Computed values

| Crystal | Symmetry | System | Theory | Remark | Result |
|---|---|---|---|---|---|
| monoclinic HfO2 | P21/c | S on O's site next to S on O's site, charge -1, spin 1/2, on the O site with 3 Hf at a mean 2.08 Å and the O site with 3 Hf at a mean 2.08 Å, about C1 symmetry, nucleus: Hf with 5 O at 2.08 to 2.38 Å and 2 S at 2.41 to 2.45 Å, with the most spin | HSE06 | - | site spin magnetisation (Voronoi-cell integration) 0.282 electrons; s contribution to the site's PAW-sphere spin magnetisation 0.003 electrons; PAW-sphere p spin population of the atom 0.005 electrons; d-projected spin magnetization within the atom's PAW sphere 0.223 electrons |
| 4H-silicon carbide | - | Mg–Si complex (Mg_Si–Si_C), 4H polytype, charge +3, spin 1/2, on the quasi-cubic site of C and the quasi-cubic site of Si, about Cs symmetry, nucleus: Si with 4 C at 1.82 to 1.97 Å, 1 Mg at 2.39 Å and 3 Si at 2.45 to 2.49 Å, part of the defect, 4.29 Å from the atom with the most spin | DD-PBE0 on HSE06 geometries | - | site spin magnetisation (Voronoi-cell integration) 0.000 electrons |
| monoclinic ZrO2 | P21/c | Tc on Zr's site, charge -3, spin 1, about C1 symmetry, nucleus: Tc with 4 O at 1.98 to 2.13 Å and 2 Zr at 2.71 to 2.75 Å, part of the defect and with the most spin | DD-PBE0 on HSE06 geometries | this charge is never the stable one; the ground state is unsure | site spin magnetisation (Voronoi-cell integration) 1.842 electrons |
| hafnon (hafnium orthosilicate) | - | substitutional Ni on the Hf site (Ni_Hf), charge 0, spin 1, about C1 symmetry, nucleus: Si with 4 O at 1.61 to 1.64 Å, 3.58 Å from the atom with the most spin | r²SCAN on HSE06 geometries | - | site spin magnetisation (Voronoi-cell integration) 0.004 electrons |
| HfZrO4 | Pc | W on Hf's site, polar orthorhombic phase, Hf and Zr in alternate (001) planes, charge -2, spin 1, about C1 symmetry, nucleus: Zr with 7 O at 2.06 to 2.33 Å and 1 W at 2.87 Å, 2.87 Å from the atom with the most spin | DD-PBE0 on HSE06 geometries | this charge is never the stable one | site spin magnetisation (Voronoi-cell integration) -0.087 electrons |
| silicon | - | S substitutional (S_Si), charge +1, spin 1/2, about Td symmetry, nucleus: Si with 4 Si at 2.35 to 2.36 Å, 4.5 Å from the atom with the most spin, mean of 6 alike | DD-PBE0 on HSE06 geometries | - | site spin magnetisation (Voronoi-cell integration) 0.000 electrons |
| diamond-cubic Ge | Fd-3m | Ga on Ge's site next to a vacancy of Ge, at the measured lattice, charge 0, spin 1/2, about Cs symmetry, nucleus: Ge with 3 Ge at 2.47 to 2.48 Å, with the most spin | PBEsol on HSE06 geometries | sensitive to the k-mesh | site spin magnetisation (Voronoi-cell integration) 0.203 electrons |
| gallium(III) phosphide | - | substitutional Si on the P site (Si_P), charge 0, spin 1/2, about Cs symmetry, nucleus: P with 4 Ga at 2.36 to 2.37 Å, 3.88 Å from the atom with the most spin, mean of 2 alike | DD-PBE0 on HSE06 geometries | probably depends on the cell's size; sensitive to the k-mesh | site spin magnetisation (Voronoi-cell integration) 0.045 electrons |
| rutile TiO2 | P42/mnm | Ta on Ti's site, charge 0, spin 1/2, about C2v symmetry, nucleus: Ti with 6 O at 1.86 to 2.03 Å, 2.86 Å from the atom with the most spin, the higher in isotropic coupling's size of 2 such | DD-PBE0 on HSE06 geometries | the defect's images may have set the spin's place | site spin magnetisation (Voronoi-cell integration) 0.100 electrons |
| rutile stannic oxide | - | substitutional Cr on the Sn site (Cr_Sn), charge 0, spin 1, about D2h symmetry, nucleus: Sn with 6 O at 2.06 to 2.08 Å, 3.69 Å from the atom with the most spin, mean of 4 alike | PBEsol on HSE06 geometries | - | site spin magnetisation (Voronoi-cell integration) 0.002 electrons |